DFT results

[TASK] V_Al near the Si3N4/Al0.25Ga0.75N interface on the polar faces of Al0.25Ga0.75N, depth 5.8 Å into Al0.25Ga0.75N from interface 1 (metal-face Al0.25Ga0.75N(0001)/Si3N4 interface), bonded to 4 N (remark: one site in one model; the defect moves or rebonds away from this site; the same calculation in HSE06 missed its lab check): thermodynamic charge transition level ε(+3/0) referenced to the Al0.25Ga0.75N valence band maximum = 0.23 eV
[TASK] interstitial hydrogen near the interfaces of SiO2 with the two polar faces of Al0.25Ga0.75N, amorphous SiO2 on Al0.25Ga0.75N(0001) (metal polarity), interface 1, 1.5 Å into the SiO2, with 1 N bond(s) at charge +1 and 1 Al bond(s) at charge -1 (remark: one site in one model; its depth differs with its charge; the same calculation in HSE06 missed its lab check): thermodynamic charge transition level ε(+1/-1) referenced to the Al0.25Ga0.75N valence band maximum = 1.87 eV